DFT results

[r2SCAN+rVV10] MoGe2(001) grown on AlSb(110): shortest interatomic distance across the interface = 2.59 Å, interface dipole = -0.05 eV
[r2SCAN+rVV10] Ba(110)/PdCoO2(01−12) (delafossite type) interface (remark: this method failed its lab check): work of interfacial separation per unit area = 2.25 J m-2, adhesion work (no more than twice the surface energy of the metal) = 0.80 J m-2, equilibrium wetting angle θeq = 0 °
[r2SCAN] Nb–GaAs(100) interface: energy per unit interface area = 0.26 J m-2
[r2SCAN+rVV10] Ni3N(10-11) grown on YSe(100): interface separation energy = 2.90 J m-2, shortest interatomic distance across the interface = 2.21 Å, junction contact potential = 1.71 eV
[HSE06 with r2SCAN's spin-orbit shift] PtTeSe/MoTe2 vdW heterojunction: calculated energy gap of the bottom layer = 1.367 eV, calculated energy gap of the top layer = 1.131 eV
[r2SCAN+rVV10] NdZn(100) grown on CuSbS2(001) (remark: this method failed a lab check: work of separation): interface separation energy = 3.25 J m-2
[dielectric-dependent PBE0] a-Er0.6Al0.4O1.5 on a 4H-SiC substrate (remark: a learned potential made the glass; 4f levels left out): calculated energy gap of the insulator = 6.342 eV
[r2SCAN+rVV10] Ca2ZnN2(001) grown on cubic HfO2(111): interface separation energy = 0.97 J m-2, shortest interatomic distance across the interface = 1.97 Å, interface dipole = -1.52 eV
[r2SCAN+rVV10] trigonal Si3N4(10-10) grown on Pd(110) (remark: this method missed its lab check): ion-clamped dielectric constant of the film perpendicular to its plane = 4.07
[r2SCAN+rVV10] tetragonal ZrO2(001) grown on HfO2(010) (Pbca): interface separation energy = 3.76 J m-2, shortest interatomic distance across the interface = 2.00 Å, interface dipole = 0.00 eV
[HSE06 + spin-orbit coupling] Si1−xGex (x = 0.9375)/Si1−xGex (x = 0.4375) interface, strained to Si0.0625Ge0.9375 (001): ΔEc (second layer relative to the first layer) = -0.396 eV, ΔEv (first layer relative to the second layer) = 0.288 eV, calculated energy gap of the first layer = 0.783 eV, calculated energy gap of the second layer = 0.675 eV
[r2SCAN+rVV10] monolayer MoSe2 on Zr(10-10) (remark: the sheet didn't stay whole): energy per unit area to separate the interface into unrelaxed slabs = 2.536 J m-2, monolayer–substrate separation = 2.129 Å, WF of the contact = 3.855 eV, VL shift on addition of the two-dimensional layer = 0.732 eV
[dielectric-dependent PBE0] amorphous Ga0.8Al0.2O1.09N0.27 on 4H-SiC (remark: a learned potential made the glass): calculated energy gap of the insulator = 4.195 eV
[r2SCAN] Hf4CuSi4–β-Ga2O3(-201) interface: energy per unit interface area = -1.98 J m-2
[r2SCAN] TaNi2Ga on F-terminated diamond(110): energy per unit interface area = -2.93 J m-2
[r2SCAN+rVV10 with HSE06 band edges] I4/mmm KAgO(110) on P-3m1 PtS2(0001): ΔEv (film relative to the substrate) = 0.16 eV, ΔEc (film relative to the substrate) = 1.92 eV